formula; space group; case; method; remark; result
hydroxylated α-cristobalite SiO₂(101) with 4.9 single silanols per nm²; -; "reaction O-Ni(dmap)* + H2O → O-Ni(OH)* + Hdmap (co-reactant's ligand exchange; following O-H* + Ni(dmap)2 → O-Ni(dmap)* + Hdmap; the grafted Ni is bonded to one O of the surface; dmap = 1-dimethylamino-2-propoxo), lateral cell area of 1.63 nm²"; HSE06-D3(BJ)//r²SCAN+rVV10; "r2SCAN+rVV10 missed its lab check on barriers; a higher saddle may lie on the way; the reference surface isn't in its lowest form; the reference surface relaxed to a lower form"; "ΔE‡ (from the adsorbed state) 0.56 eV; ΔE‡ measured from the infinitely separated reactants -0.22 eV; ΔE‡_rev (adsorbed products) 0.06 eV; ΔE‡_overall, largest rise from any state to a subsequent one, desorption step included 1.98 eV"
F-covered W(110) (14.2 F nm⁻², added to the bare surface); -; one impact of a neutral 15 eV Ar atom, 0° incidence, line of flight 1.68 Å from a F atom sitting 1.6 Å above the top and 1.37 Å from another F atom sitting 1.3 Å above the top, T_slab = 0 K, depths below the topmost host atom (negative above); r²SCAN molecular dynamics; one trajectory, not a mean; "potential energy change ΔV at 1.3 fs along the trajectory -0.03 eV; potential energy change ΔV at 8.9 fs along the trajectory 0.09 eV; potential energy change ΔV at 16.6 fs along the trajectory 1.14 eV; potential energy change ΔV at 26.2 fs along the trajectory 4.74 eV; potential energy change ΔV at 40.2 fs along the trajectory 8.59 eV; potential energy change ΔV at 57.2 fs along the trajectory 8.94 eV"
WSi2; I4/mmm; Ga migration by the vacancy mechanism, on Si's site, paired with a vacancy of Si, rich limits set by the pure elements or spontaneous vacancies, ignoring other compounds; optB86b-vdW on r²SCAN geometries; "the same calculation in r2SCAN missed its lab check; may not be converged with the cell's size; diffusion in real samples may be far faster"; "Q with thermal equilibrium vacancies (W-rich limit) 2.24 eV; Q with thermal equilibrium vacancies (Si-rich limit) 2.71 eV"
clean GaN(10-10) surface; -; ordered monolayer of the carboxylic acid C12H22O2 (R-COOH → RCOO* + H*, R = undec-10-enyl, H* on a surface anion), surface density 3.04 molecules per nm², 1 in each cell; r²SCAN+rVV10 on rev-vdW-DF2 geometries; not checked against measurements; reaction energy per molecule relative to the uncoated surface and gas-phase molecules (negative = favorable) -4.49 eV
Al-terminated NiAl(100) with subsurface interstitial F; -; least strongly bound atom of the F adlayer (4.5 nm⁻², 3 per cell), lowest-energy site at a depth of 2.15 to 4.3 Å, other adatoms remaining on the surface; rev-vdW-DF2; -; "z(F) − z(top atoms of clean surface) -4.14 angstrom; F–Al nearest-neighbour distance 1.82 angstrom; F–Ni nearest-neighbour distance 2.03 angstrom; distance between F and its nearest F neighbour in the adsorbed layer 7.05 angstrom; q_Bader(F) -1.00 e"
bare monoclinic HfO₂(001) substrate; -; ordered monolayer of the phosphonic acid C6H2F5O3P (R-PO(OH)2 → RPO3H* + H*, R = pentafluorophenyl, H* on a surface anion), surface density 1.9 molecules per nm², 1 in each cell; rev-vdW-DF2; "this kind of calculation missed its lab check; such changes were mostly too negative; the surface may rebuild to a lower form; protons moved, so the layer isn't quite the equation's product; includes a rearrangement of the surface; the reference surface relaxed to a lower form"; work function shift ΔΦ on coating (vacuum-level step, excluding band bending) -1.20 eV
low-density amorphous structure of InGaZnO₄ at 5.53 grams per cubic centimetre; -; O atom (neighbours Ga at 1.80 Å (which has 4 O), Ga at 1.83 Å (4 O), In at 2.17 Å (6 O)), quenched, defect-free, sample ID 7, 1 eV broadening applied, energy calibrant: measured ZnO peak; LAK with a full core hole on r²SCAN geometries; "not checked against measurements; a learned potential made the glass"; peak photoabsorption cross section in the single-peaked O K-edge spectrum 1.25 Mb
initial complex formed between AlCl₂F and HCl in the gas phase before protolytic cleavage to AlCl₃ and HF; -; spin multiplicity 1; ωB97X-D3(BJ); -; "H-F bond distance (bond that forms during the reaction) 2.47 angstrom; MBO(H–F) for the bond formed during the reaction 0.00"